Calculated properties

wurtzite GaN (P63mc), Fe on Ga's site next to interstitial Be, charge +2, spin 5/2, about Cs symmetry, nucleus: Ga with 4 N at 1.93 to 1.95 Å, 3.2 Å from the atom with the most spin | r2SCAN on HSE06 geometries (remark: the isotropic part lacks core polarization; in a test radical the isotropic part was over 25% off the all-electron value) | Fermi contact term for ⁶⁹Ga: 7.77 MHz | axial hyperfine coupling constant b of ⁶⁹Ga (with A∥ = a + 2b): 1.36 MHz